{"formula": "TcTiN2", "sg": "No. 59", "xc": "r2SCAN", "bulk modulus [GPa]": 328}
{"formula": "akimotoite (MgSiO3)", "sg": "No. 148", "experimental value": "MgSiO3 (enstatite, Pbca): band gap 8.8 eV (300 K, normal-incidence specular reflectance)", "xc": "HSE06", "theoretical band gap [eV]": 8.1}
{"formula": "AgIn31S32", "sg": "Cm", "xc": "r2SCAN", "shear modulus [GPa]": 18, "Young's modulus [GPa]": 45}
{"formula": "K2HgO2", "sg": "I4/mmm", "case": "(110) surface", "xc": "r2SCAN", "ionization potential [eV]": 4.3}
{"formula": "Fe4YP2", "sg": "No. 136", "xc": "r2SCAN", "largest atomic moment [μB]": 2.70, "magnetisation [T]": 1.24, "size of the spin polarisation at Fermi level [%]": 67, "lead of parallel spins over the best other order [meV per magnetic atom]": 45}
{"formula": "Nb2Ca3O8", "sg": "No. 88", "case": "start: r²SCAN", "xc": "G0W0 from r²SCAN", "least direct gap by G0W0 from r2SCAN [eV]": 5.91, "excess of the least direct gap over the band gap by G0W0 from r2SCAN [eV]": 0.02}
{"formula": "LaSnO", "sg": "P4/nmm", "case": "(102) surface", "xc": "r2SCAN", "remark": "on (102), N next to La, H to La and O", "barrier to splitting adsorbed NH3 in r2SCAN [eV]": 0.82, "transition-state energy for splitting NH3 in r2SCAN [eV]": -0.039}
{"formula": "Al2CuAsSe2", "sg": "No. 119", "xc": "r2SCAN", "volume [Å³/atom]": 22}
{"formula": "Bi2Au", "sg": "No. 205", "case": "neutral bismuth vacancy defect, Bi-rich conditions", "xc": "r²SCAN+rVV10", "formation energy [eV]": 1.2}
{"formula": "wolframite-type MnMoO4", "sg": "P2/c", "case": "element: Mn", "xc": "PBEsol+U+V (U and V by linear response)", "largest moment of an atom by PBEsol+U+V [μB]": 4.17}
{"formula": "B-Nb2O5", "experimental value": "density 5.29 g/cm³ (B, X-ray); Nb2O5 (phase not stated): cohesive energy 6.79 eV per atom", "xc": "r2SCAN", "density [g/cm³]": 5.22, "cohesive energy [eV/atom]": 6.76}
{"formula": "FeAsTe", "sg": "No. 14", "xc": "r2SCAN", "shear modulus [GPa]": 99, "Young's modulus [GPa]": 232}
{"formula": "CsCl-type CuSc", "xc": "r²SCAN+rVV10", "density [g/cm³]": 5.37, "cohesive energy [eV/atom]": 4.43, "states at Fermi level [per eV per atom]": 0.61}
{"formula": "NiFeSb4", "sg": "No. 14", "xc": "r2SCAN", "shear modulus [GPa]": 53, "Young's modulus [GPa]": 132}
{"formula": "BeGeAsP(010) surface", "sg": "No. 9", "case": "sites: 1", "xc": "RPA, on RPBE's structures", "adsorption energy of CO in the RPA [eV]": -0.45}
{"formula": "NbTa11N12", "sg": "No. 155", "xc": "r2SCAN", "bulk modulus [GPa]": 359}